isolated system of one neutral zirconium atom and one neutral lanthanum atom, lowest electronic state found, classical scattering by the repulsive part of the potential, by centre-of-mass energy by scalar-relativistic ωB97M-V (remark: not checked against measurements) -> transport cross section at 100 eV 5.54 Å², transport cross section at 300 eV 3.53 Å², transport cross section at 1000 eV 1.93 Å², transport cross section at 3000 eV 1.04 Å²
isolated system of one neutral yttrium atom and one neutral cadmium atom, lowest electronic state found, classical scattering by the repulsive part of the potential, by centre-of-mass energy by scalar-relativistic ωB97M-V (remark: not checked against measurements) -> transport cross section at 100 eV 5.07 Å², transport cross section at 300 eV 3.17 Å², transport cross section at 1000 eV 1.80 Å², transport cross section at 3000 eV 0.955 Å²
isolated system of one neutral nitrogen atom and one neutral thallium atom, lowest electronic state found, classical scattering by the repulsive part of the potential, by centre-of-mass energy by scalar-relativistic CCSD(T) (remark: not checked against measurements) -> transport cross section at 100 eV 3.07 Å², transport cross section at 300 eV 1.84 Å², transport cross section at 1000 eV 0.942 Å², transport cross section at 3000 eV 0.447 Å²
an isolated pair of neutral Co and In atoms, lowest electronic state found, classical scattering by the repulsive part of the potential, by centre-of-mass energy by scalar-relativistic r2SCAN (remark: not checked against measurements) -> transport cross section at 100 eV 4.34 Å², transport cross section at 300 eV 2.71 Å², transport cross section at 1000 eV 1.45 Å², transport cross section at 3000 eV 0.781 Å²
an isolated pair of neutral Be and Hg atoms, lowest electronic state found, classical scattering by the repulsive part of the potential, by centre-of-mass energy by scalar-relativistic r2SCAN (remark: not checked against measurements) -> transport cross section at 100 eV 2.63 Å², transport cross section at 300 eV 1.47 Å², transport cross section at 1000 eV 0.671 Å², transport cross section at 3000 eV 0.295 Å²
isolated system of one neutral cobalt atom and one neutral lanthanum atom, lowest electronic state found, classical scattering by the repulsive part of the potential, by centre-of-mass energy by scalar-relativistic PBE0 (remark: not checked against measurements) -> transport cross section at 100 eV 3.96 Å², transport cross section at 300 eV 2.65 Å², transport cross section at 1000 eV 1.53 Å², transport cross section at 3000 eV 0.816 Å²
isolated system of one neutral nickel atom and one neutral barium atom, lowest electronic state found, classical scattering by the repulsive part of the potential, by centre-of-mass energy by scalar-relativistic r2SCAN (remark: not checked against measurements) -> transport cross section at 100 eV 4.16 Å², transport cross section at 300 eV 2.73 Å², transport cross section at 1000 eV 1.56 Å², transport cross section at 3000 eV 0.830 Å²
isolated system of one neutral magnesium atom and one neutral nickel atom, lowest electronic state found, classical scattering by the repulsive part of the potential, by centre-of-mass energy by scalar-relativistic MP2 (remark: not checked against measurements; less sure, as one determinant describes the pair poorly; far from CCSD(T), as second order isn't enough) -> transport cross section at 100 eV 2.78 Å², transport cross section at 300 eV 1.65 Å², transport cross section at 1000 eV 0.781 Å², transport cross section at 3000 eV 0.359 Å²
isolated system of one neutral ruthenium atom and one neutral barium atom, lowest electronic state found, classical scattering by the repulsive part of the potential, by centre-of-mass energy by scalar-relativistic ωB97M-V (remark: not checked against measurements) -> transport cross section at 100 eV 5.16 Å², transport cross section at 300 eV 3.48 Å², transport cross section at 1000 eV 1.99 Å², transport cross section at 3000 eV 1.08 Å²
an isolated pair of neutral Ti and Tc atoms, lowest electronic state found, classical scattering by the repulsive part of the potential, by centre-of-mass energy by scalar-relativistic MP2 (remark: not checked against measurements; less sure, as one determinant describes the pair poorly; far from CCSD(T), as second order isn't enough) -> transport cross section at 100 eV 3.53 Å², transport cross section at 300 eV 2.34 Å², transport cross section at 1000 eV 1.33 Å², transport cross section at 3000 eV 0.676 Å²
isolated system of one neutral sodium atom and one neutral thallium atom, lowest electronic state found, classical scattering by the repulsive part of the potential, by centre-of-mass energy by scalar-relativistic MP2 (remark: not checked against measurements) -> transport cross section at 100 eV 3.95 Å²
isolated system of one neutral lithium atom and one neutral chlorine atom, lowest electronic state found, classical scattering by the repulsive part of the potential, by centre-of-mass energy by scalar-relativistic CCSD(T) (remark: not checked against measurements; less sure, as one determinant describes the pair poorly) -> transport cross section at 3000 eV 0.0815 Å²